Computed values

TaWS2Te2 (Cm, monoclinic), atomically thin sheet, 1 layer | rev-vdW-DF2 | density of states within about 0.2 eV of the Fermi level 0.694 states/eV per atom
Nb2AsP (Imm2), (010) surface, 5.1 Å film | DFT (PBEsol) | density of states within about 0.2 eV of the Fermi level 0.909 states/eV per atom